DFT results

We ran r²SCAN on Al1 Au1 Pd1 Pt1 in P4mm and found that its Al 3p orbital occupancy per atom is 2.2 and its aluminum 3p band centre (filled states only, Fermi level at zero) is -4.86 eV. We ran r2SCAN+U on F2 Li5 O8 P2 V1 in P21/c and found that its F 2p orbital occupancy per atom is 5.7 and its occupied F 2p band center relative to the valence band maximum is -4.50 eV. When Ag1 Ce1 N1 Se1 in P4/nmm is calculated with r²SCAN, the N 2p orbital occupancy per atom is 3.7, the occupied N 2p band center relative to the valence band maximum is -2.20 eV, the Se 4p orbital occupancy per atom is 4.7 and the occupied Se 4p band center relative to the valence band maximum is -2.67 eV. When Ba4 Mg1 O12 U3 in C2/m is calculated with r2SCAN+U, the O 2p orbital occupancy per atom is 4.9 and the occupied O 2p band center relative to the valence band maximum is -4.43 eV. We ran r²SCAN on Si1 Sr4 Zn3 in Pmm2 and found that its Zn 3d orbital occupancy per atom is 10, its zinc 3d band centre (filled states only, Fermi level at zero) is -7.30 eV, its Si 3p orbital occupancy per atom is 4.3 and its silicon 3p band centre (filled states only, Fermi level at zero) is -1.56 eV. When Bi1 Sb2 Sc4 Se1 in P2/m is calculated with r²SCAN, the Sc 3d orbital occupancy per atom is 1.8, the scandium 3d band centre (filled states only, Fermi level at zero) is -2.72 eV, the Bi 6s orbital occupancy per atom is 1.7, the bismuth 6s band centre (filled states only, Fermi level at zero) is -11.57 eV, the Bi 6p orbital occupancy per atom is 4.0 and the bismuth 6p band centre (filled states only, Fermi level at zero) is -2.89 eV. When Bi3 Sc4 Se1 in Cmmm is calculated with r2SCAN+rVV10, the Se 4p orbital occupancy per atom is 4.8 and the selenium 4p band centre (filled states only, Fermi level at zero) is -4.86 eV. We ran r²SCAN on In4 Pd3 Rh1 Sr2 in P-4m2 and found that its In 5p orbital occupancy per atom is 2.2 and its indium 5p band centre (filled states only, Fermi level at zero) is -2.55 eV. We ran r²SCAN on Ca1 Ga2 Zn10 in Fmmm and found that its Zn 3d orbital occupancy per atom is 10, its zinc 3d band centre (filled states only, Fermi level at zero) is -7.91 eV, its Ga 4s orbital occupancy per atom is 1.4, its gallium 4s band centre (filled states only, Fermi level at zero) is -7.02 eV, its Ga 4p orbital occupancy per atom is 3.3 and its gallium 4p band centre (filled states only, Fermi level at zero) is -4.22 eV. We ran r²SCAN on Rb3V5O14 in P31m and found that its Rb 4p orbital occupancy per atom is 6.0, its occupied Rb 4p band center relative to the valence band maximum is -8.19 eV, its V 3d orbital occupancy per atom is 2.9, its occupied V 3d band center relative to the valence band maximum is -3.24 eV, its O 2p orbital occupancy per atom is 4.8 and its occupied O 2p band center relative to the valence band maximum is -2.16 eV. When C16H11NO in P-1 is calculated with r2SCAN+rVV10, the N 2p orbital occupancy per atom is 3.5 and the occupied N 2p band center relative to the valence band maximum is -4.07 eV. We ran r²SCAN on As1 Au1 Cu2 Se4 in I-42m and found that its As 4p orbital occupancy per atom is 2.8, its Se 4p orbital occupancy per atom is 4.6 and its selenium 4p band centre (filled states only, Fermi level at zero) is -3.92 eV. We ran r2SCAN+rVV10 on NpCl3F in C2/m and found that its F 2p orbital occupancy per atom is 5.3 and its occupied F 2p band center relative to the valence band maximum is -4.24 eV. When B6 Ba3 F2 O11 in P21 is calculated with r²SCAN, the F 2p orbital occupancy per atom is 5.8 and the occupied F 2p band center relative to the valence band maximum is -2.46 eV. When Ga6 Sr1 Y2 in P6/mmm is calculated with r²SCAN, the Y 4d orbital occupancy per atom is 1.9, the yttrium 4d band centre (filled states only, Fermi level at zero) is -1.89 eV, the Ga 4s orbital occupancy per atom is 1.0, the gallium 4s band centre (filled states only, Fermi level at zero) is -6.98 eV, the Ga 4p orbital occupancy per atom is 2.5 and the gallium 4p band centre (filled states only, Fermi level at zero) is -2.59 eV. We ran r²SCAN on Ge2 Sc5 Sn2 in Cmce and found that its Sc 3d orbital occupancy per atom is 1.8, its scandium 3d band centre (filled states only, Fermi level at zero) is -1.64 eV, its Sn 5s orbital occupancy per atom is 1.5, its tin 5s band centre (filled states only, Fermi level at zero) is -7.37 eV, its Sn 5p orbital occupancy per atom is 3.3 and its tin 5p band centre (filled states only, Fermi level at zero) is -1.97 eV.